Computed values

Compound; Case; Method; Remark; Rigid-band electron optical mass along [100] of the dopant-free host at the same carrier concentration [m_e]; Optical (conductivity) effective mass of electrons in the b direction (undoped host, RBA, same carrier density) [m_e]; Free-carrier optical mass for light polarised along c (rigid-band host, equal electron concentration) [m_e]
Ce_Mg-doped MgZnO2 (Pmc21) at 6.25% site fraction, 1.3×10²¹ Ce/cm³; ordered alloy, periodic array of neutral dopants, at the undoped r2SCAN lattice, no spin-orbit coupling; TASK on r2SCAN geometries; the same calculation in HSE06 missed its lab check; 0.502; 0.531; 0.513